We ran DFT (LDA) on Bi substituting for Sn in PbSnS3 in Pnma (1 in 8) and found that its theoretical occupied-unoccupied gap is 0.000 eV.